DFT results

compound	symmetry	system	method	result	lab value
silica (SiO₂)	Ima2	-	DFT-PBEsol	length of lattice vector a 9.871 Å; b-axis length 8.608 Å; unit-cell parameter c 5.141 Å; crystallographic density Dx 1.827 g/cc; avg. NN distance rNN 1.616 Å	SiO2 (phase not stated): density 2.65 g/cm³ (crystalline)
InO₃Sc	R32	under an applied pressure of 8 GPa	DFT-PBEsol	length of lattice vector a 5.341 Å; unit-cell parameter c 14.15 Å; crystallographic density Dx 5.922 g/cc; avg. NN distance rNN 2.064 Å; minimum first-shell coordination distance d_min of Sc 2.039 Å; d_max from Sc to its first coordination shell 2.155 Å	-
AlN₅Sc₄	C2/m	(010) biaxial strain, ε = -2%	DFT-PBE	length of lattice vector a 10.19 Å; b-axis length 3.170 Å; unit-cell parameter c 7.538 Å; crystallographic density Dx 4.321 g/cc; avg. NN distance rNN 2.156 Å; minimum first-shell coordination distance d_min of Sc 2.173 Å	-
EuO₆SrTi₂	Fm-3m	under an applied pressure of 3 GPa	DFT-PBEsol	length of lattice vector a 7.734 Å; crystallographic density Dx 6.192 g/cc; avg. NN distance rNN 2.094 Å; minimum first-shell coordination distance d_min of O 1.934 Å; d_max from O to its first coordination shell 1.934 Å; ΔV/V0 -1.513 %	-
Pd₄Y₃	R-3	under an applied pressure of 2 GPa	DFT-PBE	length of lattice vector a 13.17 Å; unit-cell parameter c 5.731 Å; crystallographic density Dx 8.014 g/cc; avg. NN distance rNN 2.856 Å; minimum first-shell coordination distance d_min of Y 2.854 Å; d_max from Y to its first coordination shell 3.456 Å	-
Co₂NiSi₆	P-3m1	under an applied pressure of 8 GPa	DFT (r2SCAN)	length of lattice vector a 3.711 Å; unit-cell parameter c 9.142 Å; crystallographic density Dx 5.254 g/cc; avg. NN distance rNN 2.256 Å; minimum first-shell coordination distance d_min of Si 2.238 Å; d_max from Si to its first coordination shell 2.631 Å	-
gallium nitride (GaN)	P6₃/mmc	under an applied pressure of 10 GPa	DFT-PBEsol	length of lattice vector a 3.282 Å; unit-cell parameter c 4.532 Å; crystallographic density Dx 6.577 g/cc; avg. NN distance rNN 1.895 Å; mean Ga-site bond distance (CN = 5) 2.043 Å	GaN (P63mc) at ambient pressure: density 6.095 g/cm³
InMn₂O₆Sc	P-3m1	(0001) biaxial strain, ε = -2.4%	DFT-PBEsol	length of lattice vector a 3.270 Å; unit-cell parameter c 11.78 Å; crystallographic density Dx 5.568 g/cc; avg. NN distance rNN 1.953 Å; minimum first-shell coordination distance d_min of O 1.888 Å; d_max from O to its first coordination shell 1.933 Å	-
Ag₃CoFe₂O₆	C2/m	-	PBE+U	length of lattice vector a 5.223 Å; b-axis length 9.049 Å; unit-cell parameter c 6.465 Å; ∠(a, c) of the conventional cell 105.7 deg	-
Co₆Ge₆Zr	P6/mmm	(0001) biaxial strain, ε = +1.5%	DFT-PBE	length of lattice vector a 5.144 Å; unit-cell parameter c 7.715 Å; crystallographic density Dx 8.270 g/cc; avg. NN distance rNN 2.454 Å; minimum first-shell coordination distance d_min of Ge 2.433 Å; d_max from Ge to its first coordination shell 2.664 Å	unstrained Co6Ge6Zr (P6/mmm): a = 5.061, c = 7.808 Å (single crystal, X-ray diffraction), density 8.45 g/cm³
InCu7O4	C2/m	+0.5% uniaxial strain along [001]	DFT-PBE	length of lattice vector a 6.398 Å; b-axis length 6.045 Å; unit-cell parameter c 9.264 Å; crystallographic density Dx 5.860 g/cc; avg. NN distance rNN 1.909 Å; minimum first-shell coordination distance d_min of In 2.545 Å	-
BaO₃Ta	Pm-3m	(111) biaxial strain, ε = -2%	DFT (r2SCAN)	length of lattice vector a 4.068 Å; crystallographic density Dx 9.043 g/cc; avg. NN distance rNN 2.195 Å; minimum first-shell coordination distance d_min of Ta 2.034 Å; d_max from Ta to its first coordination shell 2.034 Å; strain perpendicular to the (111) plane 1.936 %	-
FeSeTe	Pmn2₁	[010] axis strained uniaxially by -1.5%	DFT-PBEsol	length of lattice vector a 3.722 Å; b-axis length 4.870 Å; unit-cell parameter c 5.952 Å; crystallographic density Dx 8.079 g/cc; avg. NN distance rNN 2.405 Å; minimum first-shell coordination distance d_min of Fe 2.374 Å	-
SbTe₄	P4/mcc	-	DFT-PBEsol	length of lattice vector a 6.340 Å; unit-cell parameter c 7.659 Å; crystallographic density Dx 6.821 g/cc; avg. NN distance rNN 2.970 Å; minimum first-shell coordination distance d_min of Sb 3.204 Å; d_max from Sb to its first coordination shell 3.204 Å	-
Nb₂Si₄TaTi	Pmm2	[100] axis strained uniaxially by -1%	DFT-PBEsol	length of lattice vector a 3.317 Å; b-axis length 7.857 Å; unit-cell parameter c 4.700 Å; crystallographic density Dx 7.144 g/cc; avg. NN distance rNN 2.607 Å; minimum first-shell coordination distance d_min of Si 2.584 Å	-
BaH₂Te₂Ti	Pmm2	(100) biaxial strain, ε = +0.75%	DFT-PBE	length of lattice vector a 3.831 Å; b-axis length 4.232 Å; unit-cell parameter c 7.642 Å; crystallographic density Dx 5.929 g/cc; avg. NN distance rNN 2.361 Å; minimum first-shell coordination distance d_min of H 1.810 Å	-